DFT results

F-terminated m-HfO2(-111) (18.3 F nm⁻²), reaction Hf(OCH3)3* + F* + CH3OH(g) → Hf(OCH3)4* + HF(g) at a top Hf atom (originally bonded to already come out onto the surface, 6.3 Å from its site, and has 6 F), for a reconstructed variant of the surface, lateral cell area 1.31 nm² by ωB97M-V//r2SCAN+rVV10 (remark: not checked against measurements; includes a rearrangement of the surface; the surface has many rebuilt forms, and lower ones may exist; the surface is metastable, as it has a lower form) -> energy of reaction for ligand uptake 0.18 eV
ZrF4(100) in the β phase, reaction ZrI* + F* + HI(g) → ZrI2* + HF(g) at a top Zr atom (originally bonded to 6 F), 1.54 nm² surface cell by rev-vdW-DF2//r2SCAN+rVV10 (remark: not checked against measurements) -> energy of reaction for ligand uptake 0.54 eV
ScF3(100) at its sixfold site, reaction Sc(CH3)* + F* + CH4(g) → Sc(CH3)2* + HF(g) at a top Sc atom (originally bonded to 6 F), 1.62 nm² cell by r2SCAN+rVV10 (remark: not checked against measurements) -> energy of reaction for ligand uptake 2.94 eV
adsorbate-free wurtzite ZnO(10-10), reaction ZnCl2* + PMe3(g) → ZnCl2(PMe3)* at a top Zn atom (originally bonded to 3 O), 1.34 nm² surface cell by ωB97M-V//r2SCAN+rVV10 (remark: not checked against measurements; a state may be metastable) -> energy of reaction for ligand uptake -1.34 eV
amorphous HfO2 (6.7 F nm⁻²), reaction Hf(OCH3)* + F* + Si(CH3)3(OCH3)(g) → Hf(OCH3)2* + SiF(CH3)3(g) at a top Hf atom (originally bonded to 5 F and 1 O), 1.19 nm² surface cell by rev-vdW-DF2//r2SCAN+rVV10 (remark: not checked against measurements; one patch of a glass that a learned potential made; the surface is metastable, as it has a lower form) -> energy of reaction for ligand uptake -0.46 eV
five-coordinate site of α-AlF3(01-12), reaction AlH* + F* + H2(g) → AlH2* + HF(g) at a top Al atom (originally bonded to 5 F), 1.92 nm² surface cell by ωB97M-V//r2SCAN+rVV10 (remark: not checked against measurements; a state may be metastable) -> energy of reaction for ligand uptake 2.25 eV
pristine α-Al2O3(0001), reaction Al(OCH3)* + CH3OH(g) → Al(OCH3)2* + H* (on O) at a top Al atom (originally bonded to 3 O), 1.37 nm² surface cell by RPBE//r2SCAN+rVV10 (remark: not checked against measurements) -> energy of reaction for ligand uptake -1.58 eV
CdF2(111) surface, reaction Cd(CH3)* + F* + Al(CH3)3(g) → Cd(CH3)2* + AlF(CH3)2(g) at a top Cd atom (originally bonded to 7 F), 1.50 nm² surface cell by r2SCAN+rVV10 (remark: not checked against measurements; a state may be metastable) -> energy of reaction for ligand uptake 0.81 eV
ZrF4(-111) in the β phase, reaction Zr(acac)2* + F* + Hacac(g) → Zr(acac)3* + HF(g) at a top Zr atom (originally bonded to 6 F), 1.80 nm² surface cell by HSE06-D3(BJ)//r2SCAN+rVV10 (remark: not checked against measurements) -> energy of reaction for ligand uptake 0.06 eV
NiCl2(10-14) surface, reaction Ni* + PMe3(g) → Ni(PMe3)* at a top Ni atom (originally bonded to 5 Cl), 1.44 nm² surface cell by rev-vdW-DF2//r2SCAN+rVV10 (remark: not checked against measurements; its electronic state is in doubt) -> energy of reaction for ligand uptake -1.59 eV
InF3(01-12) surface, reaction In* + F* + CH4(g) → In(CH3)* + HF(g) at a top In atom (originally bonded to 6 F), 1.17 nm² surface cell by ωB97M-V//r2SCAN+rVV10 (remark: not checked against measurements) -> energy of reaction for ligand uptake 1.61 eV
MgCl2(10-14) surface, reaction Mg* + PMe3(g) → Mg(PMe3)* at a top Mg atom (originally bonded to 5 Cl), 1.56 nm² surface cell by RPBE//r2SCAN+rVV10 (remark: not checked against measurements) -> energy of reaction for ligand uptake -0.44 eV
SnF4(001), reaction Sn(acac)2* + F* + Hacac(g) → Sn(acac)3* + HF(g) at a top Sn atom (originally bonded to 6 F), 1.65 nm² cell by HSE06-D3(BJ)//r2SCAN+rVV10 (remark: not checked against measurements; a state may be metastable; crowded by its periodic images) -> energy of reaction for ligand uptake 0.53 eV
BaF2(111) surface, reaction Ba(acac)* + F* + Hacac(g) → Ba(acac)2* + HF(g) at a top Ba atom (originally bonded to 7 F), 1.48 nm² surface cell by RPBE//r2SCAN+rVV10 (remark: not checked against measurements) -> energy of reaction for ligand uptake 1.13 eV
fluorinated rutile SnO2(110) slab with 9.3 surface F per nm², reaction SnCl3* + F* + SiCl4(g) → SnCl4* + SiFCl3(g) at a top Sn atom (originally bonded to 5 O and 1 F), 1.29 nm² surface cell by RPBE//r2SCAN+rVV10 (remark: not checked against measurements; a state may be metastable; sensitive to the slab's thickness; the last uptake includes an O atom's return to its site) -> energy of reaction for ligand uptake 0.13 eV
MnCl2(10-14) surface, reaction Mn(hfac)* + Cl* + Hhfac(g) → Mn(hfac)2* + HCl(g) at a top Mn atom (originally bonded to 5 Cl), 1.58 nm² surface cell by rev-vdW-DF2//r2SCAN+rVV10 (remark: not checked against measurements) -> energy of reaction for ligand uptake 0.05 eV
fluorinated (010)-oriented beta-phase Ga2O3, fluorine areal density 11.6×10¹⁴ cm⁻², reaction Ga(OiPr)2* + F* + iPrOH(g) → Ga(OiPr)3* + HF(g) at a top Ga atom (originally bonded to 3 F and 2 O), 1.37 nm² surface cell by rev-vdW-DF2//r2SCAN+rVV10 (remark: not checked against measurements; a state may be metastable; the surface is metastable, as it has a lower form) -> energy of reaction for ligand uptake 0.46 eV
MgF2(110) surface, reaction MgBr* + F* + HBr(g) → MgBr2* + HF(g) at a top Mg atom (originally bonded to 5 F), 1.58 nm² surface cell by HSE06-D3(BJ)//r2SCAN+rVV10 (remark: not checked against measurements; a state may be metastable) -> energy of reaction for ligand uptake 0.14 eV
glassy AlOF, reaction AlBr2* + F* + SiBr4(g) → AlBr3* + SiFBr3(g) at a top Al atom (originally bonded to 4 F and 2 O), for a reconstructed variant of the surface, lateral cell area 1.39 nm² by ωB97M-V//r2SCAN+rVV10 (remark: not checked against measurements; a state may be metastable; one site of one small amorphous model) -> energy of reaction for ligand uptake 0.38 eV
Rh(111) with an adatom, reaction RhCl2* + CO(g) → RhCl2(CO)* at the added Rh atom (originally bonded to 3 Rh), 1.55 nm² cell by RPBE//r2SCAN+rVV10 (remark: not checked against measurements; a state may be metastable; its electronic state is in doubt; r2SCAN+rVV10's magnetism here may be an artefact) -> energy of reaction for ligand uptake -1.28 eV
LiF(100) surface, reaction Li* + F* + SiI4(g) → LiI* + SiFI3(g) at a top Li atom (originally bonded to 5 F), 1.18 nm² surface cell by rev-vdW-DF2//r2SCAN+rVV10 (remark: not checked against measurements) -> energy of reaction for ligand uptake 0.07 eV
CuCl2(001) surface, reaction Cu* + Cl* + HBr(g) → CuBr* + HCl(g) at a top Cu atom (originally bonded to 4 Cl), 1.67 nm² surface cell by r2SCAN+rVV10 (remark: not checked against measurements; a lower magnetic state may exist) -> energy of reaction for ligand uptake -0.14 eV
glassy HfF4, reaction Hf(HCOO)3* + F* + HCOOH(g) → Hf(HCOO)4* + HF(g) at a top Hf atom (originally bonded to 6 F), 1.39 nm² surface cell by r2SCAN+rVV10 (remark: not checked against measurements; one site of one small amorphous model) -> energy of reaction for ligand uptake 0.03 eV
adatom on Co(0001), reaction CoCl2(CO)* + CO(g) → CoCl2(CO)2* at the added Co atom (originally bonded to 3 Co), 1.31 nm² surface cell by rev-vdW-DF2//r2SCAN+rVV10 (remark: not checked against measurements; a state may be metastable) -> energy of reaction for ligand uptake -1.34 eV
Cr2O3(01-12) at zero adsorbate coverage, reaction Cr* + Hhfac(g) → Cr(hfac)* + H* (on O) at a top Cr atom (originally bonded to 5 O), 1.32 nm² surface cell by ωB97M-V//r2SCAN+rVV10 (remark: not checked against measurements) -> energy of reaction for ligand uptake -3.32 eV
LaF3(0001) surface, reaction La(NMe2)2* + F* + HNMe2(g) → La(NMe2)3* + HF(g) at a top La atom (originally bonded to 9 F), 1.33 nm² surface cell by ωB97M-V//r2SCAN+rVV10 (remark: not checked against measurements; a state may be metastable) -> energy of reaction for ligand uptake 2.16 eV
ZnF2(110) surface, reaction Zn* + TMEDA(g) → Zn(TMEDA)* (TMEDA = tetramethylethylenediamine) at a top Zn atom (originally bonded to 5 F), 1.65 nm² surface cell by r2SCAN+rVV10 (remark: not checked against measurements) -> energy of reaction for ligand uptake -2.74 eV
GaF3(01-12) at its fivefold site, reaction Ga* + F* + C2H6(g) → Ga(C2H5)* + HF(g) at a top Ga atom (originally bonded to 5 F), 2.01 nm² cell by rev-vdW-DF2//r2SCAN+rVV10 (remark: not checked against measurements; a state may be metastable) -> energy of reaction for ligand uptake 1.28 eV
YF3(010) surface, reaction Y(NMe2)2* + F* + HNMe2(g) → Y(NMe2)3* + HF(g) at a top Y atom (originally bonded to 8 F), 1.66 nm² surface cell by rev-vdW-DF2//r2SCAN+rVV10 (remark: not checked against measurements; a state may be metastable) -> energy of reaction for ligand uptake 3.29 eV
fluorinated anatase TiO2(101) surface bearing 10.3 F per nm², reaction Ti(acac)* + F* + Hacac(g) → Ti(acac)2* + HF(g) at a top Ti atom (originally bonded to 4 O and 2 F), 1.16 nm² surface cell by rev-vdW-DF2//r2SCAN+rVV10 (remark: not checked against measurements; crowded by its periodic images) -> energy of reaction for ligand uptake 0.33 eV